Computed values

| Crystal | Space group | Case | experimental value | Method | Result |
|---|---|---|---|---|---|
| orthorhombic Ni$_{5}$Al$_{3}$ | Cmmm, No. 65 | - | density = 6.7 g/cm³ | DFT (r2SCAN) | ρ$_{calc}$ 6.85 g/cm³; energy relative to the most stable decomposition products -4 meV per atom; cohesive energy 4.81 eV per atom; DOS(E$_{F}$) 0.48 per eV per atom |
| monoclinic AgCdBr$_{3}$ | P2$_{1}$, No. 4 | - | - | r²SCAN+D4 | ρ$_{calc}$ 4.89 g/cm³; energy relative to the most stable decomposition products 83 meV per atom |
| K-phase YSiO$_{2}$N | C2/c, No. 15 | - | - | DFT (r2SCAN) | ρ$_{calc}$ 4.17 g/cm³; energy relative to the most stable decomposition products -1 meV per atom; cohesive energy 6.73 eV per atom |
| rhombohedral ZnSb$_{2}$Te$_{4}$ | R-3m, No. 166 | - | - | r²SCAN+D4 | ρ$_{calc}$ 6.42 g/cm³; energy relative to the most stable decomposition products 80 meV per atom |
| Cs2Mg3SnP4 | P-3m1 | - | - | r²SCAN+rVV10 | ρ$_{calc}$ 3.51 g/cm³; cohesive energy 3.16 eV per atom |
| triclinic Cs$_{8}$Cu$_{16}$V$_{7}$MoSe$_{32}$ | P1, No. 1 | - | - | r²SCAN+rVV10 | ρ$_{calc}$ 5.08 g/cm³; energy relative to the most stable decomposition products 9 meV per atom; cohesive energy 3.94 eV per atom |
| monoclinic RbWOBr$_{4}$ | C2/m, No. 12 | - | - | DFT (r2SCAN) | ρ$_{calc}$ 4.93 g/cm³; energy relative to the most stable decomposition products 17 meV per atom; cohesive energy 3.77 eV per atom |
| Sc8MgTi9B36 | R-3m | - | - | DFT (r2SCAN) | ρ$_{calc}$ 4.01 g/cm³; energy relative to the most stable decomposition products 8 meV per atom; cohesive energy 6.50 eV per atom; DOS(E$_{F}$) 0.27 per eV per atom |
| B2 ZrRu | - | - | - | DFT (r2SCAN) | ρ$_{calc}$ 9.22 g/cm³; cohesive energy 6.71 eV per atom; DOS(E$_{F}$) 0.234 per eV per atom |
| monoclinic InSb$_{3}$Se$_{6}$ | P2$_{1}$/m, No. 11 | - | - | r²SCAN+rVV10 | ρ$_{calc}$ 5.73 g/cm³; energy relative to the most stable decomposition products 11 meV per atom; cohesive energy 3.09 eV per atom |
| orthorhombic Sc$_{2}$NiSi | Amm2, No. 38 | - | - | r²SCAN+rVV10 | ρ$_{calc}$ 4.24 g/cm³; energy relative to the most stable decomposition products 62 meV per atom; cohesive energy 5.23 eV per atom; DOS(E$_{F}$) 0.51 per eV per atom |
| monoclinic Ga$_{7}$BN$_{8}$ | Cm, No. 8 | - | - | r²SCAN+rVV10 | ρ$_{calc}$ 6.02 g/cm³; energy relative to the most stable decomposition products 130 meV per atom; cohesive energy 4.79 eV per atom |
| monoclinic Bi$_{12}$In$_{3}$AlO$_{28}$ | C2, No. 5 | spin polarization neglected | - | DFT (r2SCAN) | ρ$_{calc}$ 8.76 g/cm³; cohesive energy 4.03 eV per atom |
| K3TmV2O8 | P-3m1 | - | - | r²SCAN+rVV10 | ρ$_{calc}$ 3.91 g/cm³; energy relative to the most stable decomposition products -34 meV per atom |
| orthorhombic LaHf$_{3}$N$_{5}$ | Cmcm, No. 63 | - | - | DFT (r2SCAN) | ρ$_{calc}$ 10.43 g/cm³; energy relative to the most stable decomposition products -46 meV per atom; cohesive energy 7.11 eV per atom |
| Mn5Ga2Si | C2/m | - | - | DFT (r2SCAN) | ρ$_{calc}$ 7.12 g/cm³; energy relative to the most stable decomposition products 81 meV per atom; cohesive energy 3.49 eV per atom; DOS(E$_{F}$) 0.41 per eV per atom |
| monoclinic CuGa$_{3}$As$_{2}$Te$_{2}$ | C2, No. 5 | - | - | r²SCAN+rVV10 | ρ$_{calc}$ 5.68 g/cm³; energy relative to the most stable decomposition products 42 meV per atom; cohesive energy 3.38 eV per atom |
| tetragonal magnesium germanium arsenide | I-42d, No. 122 | - | - | DFT (r2SCAN) | ρ$_{calc}$ 4.16 g/cm³; energy relative to the most stable decomposition products 7 meV per atom; cohesive energy 3.19 eV per atom |
| hexagonal sodium ditelluride | P6$_{3}$/mmc, No. 194 | - | - | r²SCAN+rVV10 | ρ$_{calc}$ 3.99 g/cm³; cohesive energy 2.65 eV per atom |
| rhombohedral ScHf$_{4}$C$_{3}$N$_{2}$ | R-3m, No. 166 | - | - | DFT (r2SCAN) | ρ$_{calc}$ 11.28 g/cm³; energy relative to the most stable decomposition products 4 meV per atom; cohesive energy 7.71 eV per atom; DOS(E$_{F}$) 0.14 per eV per atom |
| Ni2AsTe2 | P63/mmc | - | - | r²SCAN+rVV10 | ρ$_{calc}$ 7.47 g/cm³; energy relative to the most stable decomposition products 10 meV per atom; cohesive energy 3.84 eV per atom; DOS(E$_{F}$) 0.58 per eV per atom |
| ZnGa2SiAs4 | I-42m | - | - | DFT (r2SCAN) | ρ$_{calc}$ 5.00 g/cm³; energy relative to the most stable decomposition products 1 meV per atom; cohesive energy 3.28 eV per atom |
| cubic YZr$_{3}$Ir$_{2}$ | Fd-3m, No. 227 | - | - | DFT (r2SCAN) | ρ$_{calc}$ 9.59 g/cm³; energy relative to the most stable decomposition products 178 meV per atom; cohesive energy 6.52 eV per atom; DOS(E$_{F}$) 1.05 per eV per atom |
| triclinic Mg$_{3}$Al$_{4}$Mo(HPO$_{4}$)$_{4}$(PO$_{4}$)$_{4}$·8H$_{2}$O | P1, No. 1 | - | - | DFT (r2SCAN) | ρ$_{calc}$ 2.58 g/cm³; cohesive energy 4.84 eV per atom |
| monoclinic Ca$_{2}$AgTaO$_{6}$ | P2$_{1}$/m, No. 11 | - | - | DFT (r2SCAN) | ρ$_{calc}$ 5.99 g/cm³; energy relative to the most stable decomposition products 62 meV per atom; cohesive energy 5.68 eV per atom |
| orthorhombic magnesium tetraboride | Pnma, No. 62 | - | density = 2.495 g/cm³ (pycnometry) | DFT (r2SCAN) | ρ$_{calc}$ 2.53 g/cm³; energy relative to the most stable decomposition products -7 meV per atom; cohesive energy 5.47 eV per atom |
| rhombohedral chromia | R-3c, No. 167 | - | density = 5.21 g/cm³ (specific gravity), cohesive energy = 5.56 eV per atom | DFT (r2SCAN) | ρ$_{calc}$ 5.24 g/cm³; energy relative to the most stable decomposition products -154 meV per atom; cohesive energy 5.53 eV per atom |
| tetragonal Nb$_{5}$GaSn$_{2}$ | I4/mcm, No. 140 | - | - | DFT (r2SCAN) | ρ$_{calc}$ 8.72 g/cm³; energy relative to the most stable decomposition products -20 meV per atom; cohesive energy 5.47 eV per atom; DOS(E$_{F}$) 0.56 per eV per atom |
| tetragonal cesium lead iodide dibromide | P4/mbm, No. 127 | - | - | r²SCAN+rVV10 | ρ$_{calc}$ 5.01 g/cm³; energy relative to the most stable decomposition products 21 meV per atom; cohesive energy 3.03 eV per atom |
| Mg3ZnS4 | Pm-3m | - | - | DFT (r2SCAN) | ρ$_{calc}$ 3.20 g/cm³; energy relative to the most stable decomposition products 86 meV per atom; cohesive energy 3.72 eV per atom |
| orthorhombic K$_{2}$NaFeO$_{3}$ | Cmme, No. 67 | - | - | DFT (r2SCAN) | ρ$_{calc}$ 3.02 g/cm³; energy relative to the most stable decomposition products -10 meV per atom; cohesive energy 3.95 eV per atom |
| triclinic AgGa$_{15}$Se$_{40}$ | P1, No. 1 | - | - | r²SCAN+rVV10 | ρ$_{calc}$ 4.99 g/cm³; energy relative to the most stable decomposition products 41 meV per atom; cohesive energy 3.23 eV per atom |